Simulation summary

r2SCAN with hybrid band edges predicts that the interface between a-Y0.6Be0.4O1.3 and 4H-SiC (remark: a learned potential made the glass) has a valence band offset (barrier for holes) of 2.314 eV.

r2SCAN with HSE06 band edges predicts that crystalline Zr3Ag on amorphous Al2O3 (remark: a learned potential made the glass; doubtful) has a p-type SBH of 4.786 eV.

r2SCAN with HSE06 band edges predicts that crystalline Ti3AlN4 on amorphous HfO2 with 7 O/nm² between them (remark: a learned potential made the glass; doubtful) has a p-type SBH of 2.753 eV.

r2SCAN with HSE06 band edges gives the a-HfO2–crystalline Ir3Zn interface, interfacial oxygen 2 nm⁻² (remark: a learned potential made the glass; doubtful) a p-type SBH of 2.665 eV.

r2SCAN+rVV10 with HSE06 band edges gives a film of fcc Au(110) on sillenite Bi12SiO20(110) (remark: this method failed a lab check: a barrier's change between two metals on one substrate) a p-type SBH of 2.35 eV.

r2SCAN with hybrid band edges predicts that the interface between a-Ba0.6Al0.4O1.2 and 4H-SiC (remark: a learned potential made the glass) has a valence band offset (barrier for holes) of 1.844 eV.

r2SCAN with HSE06 band edges predicts that the a-Al2O3–BaRu interface (remark: a learned potential made the glass; doubtful) has a p-type SBH of 5.053 eV.

r2SCAN with hybrid band edges predicts that amorphous Ba0.8Nb0.2O1.3 on GaN (remark: a learned potential made the glass) has a valence band offset (barrier for holes) of -0.072 eV.

r2SCAN with HSE06 band edges gives the a-HfSiO4–NbSn interface (remark: a learned potential made the glass; doubtful) a p-type SBH of 4.048 eV.

r2SCAN with HSE06 band edges gives the a-HfO2–crystalline Ir3Ti interface, interfacial oxygen 4.5 nm⁻² (remark: a learned potential made the glass; doubtful) a p-type SBH of 2.987 eV.

r2SCAN with HSE06 band edges gives the a-ZrO2–crystalline ZrN interface, interfacial oxygen 7 nm⁻² (remark: a learned potential made the glass; doubtful) a p-type SBH of 3.437 eV.

r2SCAN with HSE06 band edges predicts that the a-Al2O3–largely disordered Au3Ca interface, interfacial oxygen 2 nm⁻² (remark: a learned potential made the glass; doubtful) has a p-type SBH of 3.958 eV.

r2SCAN with HSE06 band edges predicts that the a-HfO2–crystalline HfNbN2 interface, interfacial oxygen 7 nm⁻² (remark: a learned potential made the glass; doubtful) has a p-type SBH of 3.187 eV.

r2SCAN with HSE06 band edges predicts that the a-ZrO2–crystalline Ti3WN4 interface (remark: a learned potential made the glass; doubtful) has a p-type SBH of 4.325 eV.

r2SCAN with HSE06 band edges predicts that the a-HfSiO4–crystalline Hf3Al interface, interfacial oxygen 2 nm⁻² (remark: a learned potential made the glass; doubtful) has a p-type SBH of 4.772 eV.

r2SCAN with hybrid band edges predicts that the interface between a-Si0.6Sr0.4O1.6 and GaN (remark: a learned potential made the glass) has a valence band offset (barrier for holes) of 1.912 eV.